Computed values

Compound  Space group  Case  Method  Remark  Result
barium zirconium nitride (BaZrN2)  I-42d  -  PBEsol  without LO-TO splitting  highest Γ-point phonon frequency 777 cm-1
ZrTaSeTe3  P3m1  +1% (0001) biaxial strain, out-of-plane dimension fixed  LDA  -  mean density of states in a window of roughly ±0.2 eV centred on E_F 0.532 states/eV per atom
intermetallic YNi2Al  P4/mmm  -  PBEsol  -  mean density of states in a window of roughly ±0.2 eV centred on E_F 0.604 states/eV per atom; mean carrier speed at the Fermi energy 4.643 10⁵ m/s; Hill-averaged shear modulus G_H 40.63 GPa; Young's modulus E in the Hill approximation 109.1 GPa; elastic constant C11 141.0 GPa; elastic constant C12 80.81 GPa
Co3Al2Ge2  Immm  on the lattice of Co3Ga2Ge2  r2SCAN  -  lowest zone-center optical phonon frequency (negative if imaginary) 107.0 cm-1
silver lithium indium selenide (AgLiIn2Se4)  I-4  same cell size and shape as NaLiIn2Se4  PBEsol  -  lowest zone-center optical phonon frequency (negative if imaginary) 43.10 cm-1
Na3Ba2CaP2Bi  Amm2  -  HSE06  -  theoretical E_g 1.3 eV
GaAl2As2Sb  Imm2  biaxially strained by +1.2% in the (010) plane  r2SCAN  -  lowest zone-center optical phonon frequency (negative if imaginary) 72.40 cm-1; lattice thermal conductivity at 300 K, averaged over x, y and z 32.96 W/(m·K); mean κ_lat of the monoisotopic crystal at T = 300 K 33.54 W/(m·K)
rubidium potassium lithium selenide (RbKLi2Se2)  P4mm  -  LDA  -  volume 23 Å³/atom
La6Al2O  Fm-3m  +1.5% uniaxial strain along [110], other dimensions held  r2SCAN  -  mean density of states in a window of roughly ±0.2 eV centred on E_F 0.917 states/eV per atom; elastic strain energy 1.496 meV/atom; uniaxial stress (+ tensile, − compressive) 1.096 GPa
ordered GaAs0.5Sb0.5  R-3m  -  PBEsol  -  elastic constant C13 58.03 GPa; elastic constant C33 95.18 GPa; elastic constant C44 33.20 GPa; ν (Hill average) 0.348; longitudinal wave velocity of the polycrystalline aggregate 3.945 km s⁻¹; speed of sound (shear waves, polycrystal) 1.906 km s⁻¹
potassium sodium phosphide (KNa2P)  Fm-3m  -  PBEsol  -  cell parameter a 7.170 Å; D_calc 2.091 g cm⁻³; mean nearest-neighbor separation 3.105 Å
RbSrCO3F  P-6m2  -  LDA  -  theoretical direct band gap 4.109 eV
NaIrSSe  R3m  -  r2SCAN  -  volume 19 Å³/atom
Na2ZnGeCl6  R3  -  vdW-DF3-opt1  -  direction-averaged hole mass m_h (harmonic mean) 4.246 m_e
lithium copper aluminum selenide (LiCuAl2Se4)  I-4  -  r2SCAN  -  theoretical direct band gap 2.235 eV
vanadium ruthenium cobalt silicide (VRuCoSi3)  R3m  -  PBEsol  -  volume 14 Å³/atom